Computed values

## monoclinic Rb$_{2}$Hg$_{2}$PdCl$_{8}$ [C2/m, No. 12]
r2SCAN+rVV10 shifted to the HSE06 gap results
direct absorption edge (α = 1 μm⁻¹): 4.01 eV
theoretical E$_{onset}$ − E$_{g}$: 0.72 eV
direct absorption edge (α = 10 μm⁻¹): 4.60 eV
direct contribution to the absorption coefficient at 589 nm: 0.00 per μm
limiting efficiency of a 0.5-micrometre-thick solar cell based on the direct absorption spectrum: 1.0 %

## trigonal AgNiInF$_{6}$ [P$\bar{3}$1c, No. 163]
r2SCAN+U shifted to the HSE06 gap results
direct absorption edge (α = 1 μm⁻¹): 4.35 eV
theoretical E$_{onset}$ − E$_{g}$: 0.61 eV
direct absorption edge (α = 10 μm⁻¹): 5.41 eV
direct contribution to the absorption coefficient at 589 nm: 0.00 per μm
limiting efficiency of a 0.5-micrometre-thick solar cell based on the direct absorption spectrum: 0.0 %

## orthorhombic EuB$_{5}$O$_{7}$F$_{3}$ [Cmc2$_{1}$, No. 36]
r2SCAN shifted to the HSE06 gap results
direct absorption edge (α = 1 μm⁻¹): 4.90 eV
theoretical E$_{onset}$ − E$_{g}$: 0.90 eV
direct absorption edge (α = 10 μm⁻¹): 5.05 eV
direct contribution to the absorption coefficient at 589 nm: 0.00 per μm
limiting efficiency of a 0.5-micrometre-thick solar cell based on the direct absorption spectrum: 0.0 %

## triclinic C$_{21}$H$_{15}$ClO$_{2}$S [P$\bar{1}$, No. 2]
r2SCAN+rVV10 shifted to the HSE06 gap results
direct absorption edge (α = 1 μm⁻¹): 3.35 eV
theoretical E$_{onset}$ − E$_{g}$: 0.11 eV
direct absorption edge (α = 10 μm⁻¹): 3.46 eV
direct contribution to the absorption coefficient at 589 nm: 0.00 per μm
limiting efficiency of a 0.5-micrometre-thick solar cell based on the direct absorption spectrum: 2.0 %

## C22H27Cl2NPb [C2]
r2SCAN+rVV10 shifted to the HSE06 gap results
direct absorption edge (α = 1 μm⁻¹): 5.22 eV
theoretical E$_{onset}$ − E$_{g}$: 0.05 eV
direct absorption edge (α = 10 μm⁻¹): 5.26 eV
direct contribution to the absorption coefficient at 589 nm: 0.00 per μm
limiting efficiency of a 0.5-micrometre-thick solar cell based on the direct absorption spectrum: 0.0 %

## BaSr4S5 [Immm]
r2SCAN+rVV10 shifted to the HSE06 gap results
direct absorption edge (α = 1 μm⁻¹): 3.66 eV
theoretical E$_{onset}$ − E$_{g}$: 0.33 eV
direct absorption edge (α = 10 μm⁻¹): 3.95 eV
direct contribution to the absorption coefficient at 589 nm: 0.00 per μm
limiting efficiency of a 0.5-micrometre-thick solar cell based on the direct absorption spectrum: 0.9 %

## monoclinic C$_{8}$H$_{17}$N$_{3}$O$_{4}$S$_{2}$ [P2$_{1}$, No. 4]
r2SCAN+rVV10 shifted to the HSE06 gap results
direct absorption edge (α = 1 μm⁻¹): 6.26 eV
theoretical E$_{onset}$ − E$_{g}$: 0.00 eV
direct absorption edge (α = 10 μm⁻¹): 6.28 eV
direct contribution to the absorption coefficient at 589 nm: 0.00 per μm
limiting efficiency of a 0.5-micrometre-thick solar cell based on the direct absorption spectrum: 0.0 %

## triclinic C$_{32}$H$_{32}$N$_{2}$ [P$\bar{1}$, No. 2]
r2SCAN+rVV10 shifted to the HSE06 gap results
direct absorption edge (α = 1 μm⁻¹): 3.34 eV
theoretical E$_{onset}$ − E$_{g}$: 0.06 eV
direct absorption edge (α = 10 μm⁻¹): 3.40 eV
direct contribution to the absorption coefficient at 589 nm: 0.00 per μm
limiting efficiency of a 0.5-micrometre-thick solar cell based on the direct absorption spectrum: 2.1 %

## UAs2O6 [C2/m]
r2SCAN+rVV10 shifted to the HSE06 gap results
direct absorption edge (α = 1 μm⁻¹): 3.57 eV
theoretical E$_{onset}$ − E$_{g}$: 0.50 eV
direct absorption edge (α = 10 μm⁻¹): 3.77 eV
direct contribution to the absorption coefficient at 589 nm: 0.00 per μm
limiting efficiency of a 0.5-micrometre-thick solar cell based on the direct absorption spectrum: 1.0 %

## Ba4PbS5 [I4]
r2SCAN shifted to the HSE06 gap + spin-orbit coupling results
direct absorption edge (α = 1 μm⁻¹): 3.12 eV
theoretical E$_{onset}$ − E$_{g}$: 0.10 eV
direct absorption edge (α = 10 μm⁻¹): 3.12 eV
direct contribution to the absorption coefficient at 589 nm: 0.00 per μm
limiting efficiency of a 0.5-micrometre-thick solar cell based on the direct absorption spectrum: 3.2 %

## monoclinic Fr$_{2}$Tl$_{3}$Br$_{5}$ [C2/m, No. 12]
r2SCAN+rVV10 shifted to the HSE06 gap results
direct absorption edge (α = 1 μm⁻¹): 3.72 eV
theoretical E$_{onset}$ − E$_{g}$: 0.12 eV
direct absorption edge (α = 10 μm⁻¹): 4.30 eV
direct contribution to the absorption coefficient at 589 nm: 0.00 per μm
limiting efficiency of a 0.5-micrometre-thick solar cell based on the direct absorption spectrum: 0.5 %

## monoclinic MgCrO$_{4}$ [C2/m, No. 12]
r2SCAN shifted to the HSE06 gap results
direct absorption edge (α = 1 μm⁻¹): 3.91 eV
theoretical E$_{onset}$ − E$_{g}$: 0.13 eV
direct absorption edge (α = 10 μm⁻¹): 4.15 eV
direct contribution to the absorption coefficient at 589 nm: 0.00 per μm
limiting efficiency of a 0.5-micrometre-thick solar cell based on the direct absorption spectrum: 0.1 %

## monoclinic PCl$_{5}$ [C2/m, No. 12]
r2SCAN+rVV10 shifted to the HSE06 gap results
direct absorption edge (α = 1 μm⁻¹): 3.19 eV
theoretical E$_{onset}$ − E$_{g}$: 0.05 eV
direct absorption edge (α = 10 μm⁻¹): 3.26 eV
direct contribution to the absorption coefficient at 589 nm: 0.00 per μm
limiting efficiency of a 0.5-micrometre-thick solar cell based on the direct absorption spectrum: 2.6 %

## triclinic C$_{28}$H$_{26}$CuN$_{4}$O$_{6}$ [P$\bar{1}$, No. 2]
r2SCAN+rVV10 shifted to the HSE06 gap results
direct absorption edge (α = 1 μm⁻¹): 4.46 eV
theoretical E$_{onset}$ − E$_{g}$: 0.40 eV
direct absorption edge (α = 10 μm⁻¹): 5.05 eV
direct contribution to the absorption coefficient at 589 nm: 0.00 per μm
limiting efficiency of a 0.5-micrometre-thick solar cell based on the direct absorption spectrum: 0.0 %

## LiMoO2(PO4) [P21/c]
r2SCAN shifted to the HSE06 gap results
direct absorption edge (α = 1 μm⁻¹): 4.44 eV
theoretical E$_{onset}$ − E$_{g}$: 0.11 eV
direct absorption edge (α = 10 μm⁻¹): 4.94 eV
direct contribution to the absorption coefficient at 589 nm: 0.00 per μm
limiting efficiency of a 0.5-micrometre-thick solar cell based on the direct absorption spectrum: 0.0 %

## Li2TeBr6 [P-31m]
r2SCAN+rVV10 shifted to the HSE06 gap results
direct absorption edge (α = 1 μm⁻¹): 2.91 eV
theoretical E$_{onset}$ − E$_{g}$: 0.02 eV
direct absorption edge (α = 10 μm⁻¹): 3.02 eV
direct contribution to the absorption coefficient at 589 nm: 0.00 per μm
limiting efficiency of a 0.5-micrometre-thick solar cell based on the direct absorption spectrum: 5.7 %

## rhombohedral Cs$_{6}$CaF$_{8}$ [R$\bar{3}$, No. 148]
r2SCAN shifted to the HSE06 gap results
direct absorption edge (α = 1 μm⁻¹): 7.49 eV
theoretical E$_{onset}$ − E$_{g}$: 0.16 eV
direct absorption edge (α = 10 μm⁻¹): 7.89 eV
direct contribution to the absorption coefficient at 589 nm: 0.00 per μm
limiting efficiency of a 0.5-micrometre-thick solar cell based on the direct absorption spectrum: 0.0 %

## tetragonal CsGe$_{2}$Cl$_{5}$ [I4/mcm, No. 140]
r2SCAN+rVV10 shifted to the HSE06 gap results
direct absorption edge (α = 1 μm⁻¹): 3.71 eV
theoretical E$_{onset}$ − E$_{g}$: 0.08 eV
direct absorption edge (α = 10 μm⁻¹): 3.89 eV
direct contribution to the absorption coefficient at 589 nm: 0.00 per μm
limiting efficiency of a 0.5-micrometre-thick solar cell based on the direct absorption spectrum: 0.5 %

## trigonal HgCr$_{2}$O$_{7}$ [P3$_{2}$, No. 145]
r2SCAN+rVV10 shifted to the HSE06 gap results
direct absorption edge (α = 1 μm⁻¹): 3.44 eV
theoretical E$_{onset}$ − E$_{g}$: 0.24 eV
direct absorption edge (α = 10 μm⁻¹): 3.56 eV
direct contribution to the absorption coefficient at 589 nm: 0.00 per μm
limiting efficiency of a 0.5-micrometre-thick solar cell based on the direct absorption spectrum: 1.4 %

## rhombohedral NaTl$_{2}$Al$_{3}$F$_{12}$ [R$\bar{3}$m, No. 166]
r2SCAN shifted to the HSE06 gap results
direct absorption edge (α = 1 μm⁻¹): 6.97 eV
theoretical E$_{onset}$ − E$_{g}$: 0.02 eV
direct absorption edge (α = 10 μm⁻¹): 6.98 eV
direct contribution to the absorption coefficient at 589 nm: 0.00 per μm
limiting efficiency of a 0.5-micrometre-thick solar cell based on the direct absorption spectrum: 0.0 %

## KZn2Cl5 [P2_1/m, #11]
r2SCAN+rVV10 shifted to the HSE06 gap results
direct absorption edge (α = 1 μm⁻¹): 5.80 eV
theoretical E$_{onset}$ − E$_{g}$: 0.08 eV
direct absorption edge (α = 10 μm⁻¹): 6.51 eV
direct contribution to the absorption coefficient at 589 nm: 0.00 per μm
limiting efficiency of a 0.5-micrometre-thick solar cell based on the direct absorption spectrum: 0.0 %

## monoclinic C$_{5}$H$_{4}$N$_{2}$O$_{4}$Zn [P2$_{1}$/c, No. 14]
r2SCAN+rVV10 shifted to the HSE06 gap results
direct absorption edge (α = 1 μm⁻¹): 4.45 eV
theoretical E$_{onset}$ − E$_{g}$: 0.23 eV
direct absorption edge (α = 10 μm⁻¹): 5.94 eV
direct contribution to the absorption coefficient at 589 nm: 0.00 per μm
limiting efficiency of a 0.5-micrometre-thick solar cell based on the direct absorption spectrum: 0.0 %

## triclinic C$_{8}$H$_{8}$Cl$_{2}$CuNO$_{2}$ [P$\bar{1}$, No. 2]
r2SCAN+rVV10 shifted to the HSE06 gap results
direct absorption edge (α = 1 μm⁻¹): 2.93 eV
theoretical E$_{onset}$ − E$_{g}$: 0.05 eV
direct absorption edge (α = 10 μm⁻¹): 3.36 eV
direct contribution to the absorption coefficient at 589 nm: 0.00 per μm
limiting efficiency of a 0.5-micrometre-thick solar cell based on the direct absorption spectrum: 5.3 %

## rhombohedral Cs$_{4}$SnBr$_{6}$ [R$\bar{3}$c, No. 167]
r2SCAN+rVV10 shifted to the HSE06 gap results
direct absorption edge (α = 1 μm⁻¹): 4.14 eV
theoretical E$_{onset}$ − E$_{g}$: 0.06 eV
direct absorption edge (α = 10 μm⁻¹): 4.25 eV
direct contribution to the absorption coefficient at 589 nm: 0.00 per μm
limiting efficiency of a 0.5-micrometre-thick solar cell based on the direct absorption spectrum: 0.0 %

## trigonal Na$_{2}$U(PO$_{4}$)$_{2}$ [P$\bar{3}$, No. 147]
r2SCAN+U shifted to the HSE06 gap results
direct absorption edge (α = 1 μm⁻¹): 5.35 eV
theoretical E$_{onset}$ − E$_{g}$: 1.77 eV
direct absorption edge (α = 10 μm⁻¹): 6.12 eV
direct contribution to the absorption coefficient at 589 nm: 0.00 per μm
limiting efficiency of a 0.5-micrometre-thick solar cell based on the direct absorption spectrum: 0.1 %

## monoclinic RbCuCoCl$_{4}$ [P2$_{1}$/m, No. 11]
r2SCAN+U+rVV10 shifted to the HSE06 gap results
direct absorption edge (α = 1 μm⁻¹): 3.48 eV
theoretical E$_{onset}$ − E$_{g}$: 0.17 eV
direct absorption edge (α = 10 μm⁻¹): 3.56 eV
direct contribution to the absorption coefficient at 589 nm: 0.00 per μm
limiting efficiency of a 0.5-micrometre-thick solar cell based on the direct absorption spectrum: 1.6 %

## orthorhombic ordered CdI$_{1.5}$Br$_{0.5}$ [Pmm2, No. 25]
r2SCAN+rVV10 shifted to the HSE06 gap results
direct absorption edge (α = 1 μm⁻¹): 3.16 eV
theoretical E$_{onset}$ − E$_{g}$: 0.15 eV
direct absorption edge (α = 10 μm⁻¹): 4.18 eV
direct contribution to the absorption coefficient at 589 nm: 0.00 per μm
limiting efficiency of a 0.5-micrometre-thick solar cell based on the direct absorption spectrum: 3.2 %

## CsK2BiCl6 [C2/c]
r2SCAN shifted to the HSE06 gap + spin-orbit coupling results
direct absorption edge (α = 1 μm⁻¹): 3.72 eV
theoretical E$_{onset}$ − E$_{g}$: 0.02 eV
direct absorption edge (α = 10 μm⁻¹): 3.83 eV
direct contribution to the absorption coefficient at 589 nm: 0.00 per μm
limiting efficiency of a 0.5-micrometre-thick solar cell based on the direct absorption spectrum: 0.5 %

## Fr2LiGaF6 [P-3m1]
r2SCAN shifted to the HSE06 gap results
direct absorption edge (α = 1 μm⁻¹): 8.36 eV
theoretical E$_{onset}$ − E$_{g}$: 0.15 eV
direct absorption edge (α = 10 μm⁻¹): 9.08 eV
direct contribution to the absorption coefficient at 589 nm: 0.00 per μm
limiting efficiency of a 0.5-micrometre-thick solar cell based on the direct absorption spectrum: 0.0 %

## TbMoO4Br [P-1, #2]
r2SCAN shifted to the HSE06 gap results
remark: 4f levels left out
direct absorption edge (α = 1 μm⁻¹): 3.92 eV
theoretical E$_{onset}$ − E$_{g}$: 1.10 eV
direct absorption edge (α = 10 μm⁻¹): 4.40 eV
direct contribution to the absorption coefficient at 589 nm: 0.00 per μm
limiting efficiency of a 0.5-micrometre-thick solar cell based on the direct absorption spectrum: 0.6 %

## monoclinic Ca$_{2}$Cu(PO$_{4}$)$_{2}$ [C2/m, No. 12]
r2SCAN shifted to the HSE06 gap results
direct absorption edge (α = 1 μm⁻¹): 4.28 eV
theoretical E$_{onset}$ − E$_{g}$: 0.07 eV
direct absorption edge (α = 10 μm⁻¹): 4.28 eV
direct contribution to the absorption coefficient at 589 nm: 0.00 per μm
limiting efficiency of a 0.5-micrometre-thick solar cell based on the direct absorption spectrum: 0.0 %

## trigonal CsK$_{2}$Br$_{3}$ [P$\bar{3}$m1, No. 164]
r2SCAN+rVV10 shifted to the HSE06 gap results
direct absorption edge (α = 1 μm⁻¹): 5.58 eV
theoretical E$_{onset}$ − E$_{g}$: 0.03 eV
direct absorption edge (α = 10 μm⁻¹): 6.39 eV
direct contribution to the absorption coefficient at 589 nm: 0.00 per μm
limiting efficiency of a 0.5-micrometre-thick solar cell based on the direct absorption spectrum: 0.0 %